Simulation summary

amorphous In-Ga-Zn oxide (In:Ga:Zn = 1:3:6), Zn atom (bonded to 3 O at 1.85 to 1.89 Å), defect-free, quenched sample 5
functional: HSE06 on r2SCAN geometries
remark: such values missed their lab check; a learned potential made the glass
⁶⁷Zn quadrupole coupling C_Q (eQV_zz/h): 61.1 MHz